{"compound": "Al₆Cu₄HScSi₂", "space_group": "Imm2", "method": "r²SCAN", "calculated density [g/cm^3]": 4.52, "cohesive energy (E_coh) [eV atom⁻¹]": 3.88, "total density of states (TDOS) at EF [per eV per atom]": 0.349}
{"compound": "Na₃OPS₃", "space_group": "R3m", "method": "r²SCAN", "calculated density [g/cm^3]": 2.29, "E_compound − E_competing phases [meV atom⁻¹]": 28, "cohesive energy (E_coh) [eV atom⁻¹]": 3.67}
{"compound": "CaRhSi", "space_group": "P213", "method": "r²SCAN", "calculated density [g/cm^3]": 4.54, "E_compound − E_competing phases [meV atom⁻¹]": 123, "cohesive energy (E_coh) [eV atom⁻¹]": 4.85, "total density of states (TDOS) at EF [per eV per atom]": 0.77}
{"compound": "Ir3P2", "space_group": "P-4m2", "method": "r²SCAN", "calculated density [g/cm^3]": 14.73, "cohesive energy (E_coh) [eV atom⁻¹]": 6.00, "total density of states (TDOS) at EF [per eV per atom]": 0.667}
{"compound": "GeLaPdSi₂", "space_group": "I4mm", "method": "r²SCAN", "calculated density [g/cm^3]": 6.51, "E_compound − E_competing phases [meV atom⁻¹]": 37, "cohesive energy (E_coh) [eV atom⁻¹]": 4.95, "total density of states (TDOS) at EF [per eV per atom]": 0.22}
{"compound": "NiRh₂Sb₃Te₃", "space_group": "Pmn2₁", "method": "r²SCAN", "calculated density [g/cm^3]": 8.17, "E_compound − E_competing phases [meV atom⁻¹]": 28, "cohesive energy (E_coh) [eV atom⁻¹]": 3.76, "total density of states (TDOS) at EF [per eV per atom]": 0.38}
{"compound": "GeRuY", "space_group": "P4/nmm", "method": "r²SCAN", "calculated density [g/cm^3]": 7.33, "cohesive energy (E_coh) [eV atom⁻¹]": 5.53, "total density of states (TDOS) at EF [per eV per atom]": 0.62}
{"compound": "CsF₂Tl", "space_group": "P2₁/m", "method": "r²SCAN+rVV10", "calculated density [g/cm^3]": 6.56, "E_compound − E_competing phases [meV atom⁻¹]": 29, "cohesive energy (E_coh) [eV atom⁻¹]": 3.60}